Calculated properties

[LDA] Pb2SiGeO6 (Cm) (remark: doubtful: the cell and its end members may not have kept one structure): energy of mixing from PbGeO3 and PbSiO3 in the Cm structure = 59.21 meV/atom